{"formula": "F4Li2Mn", "sg": "#15", "xc": "r²SCAN+U", "remark": "the magnetic order is undecided", "site magnetic moment (max.) [μ_B]": 4.23, "spontaneous magnetization [T]": 0.77, "magnetic energy difference ΔE = E_other − E_FM (lowest-energy other order) [meV per magnetic atom]": 0.0}
{"formula": "Hf3In3Ir2", "sg": "#189", "xc": "DFT (r2SCAN)", "shear modulus G [GPa]": 65, "E-modulus [GPa]": 169}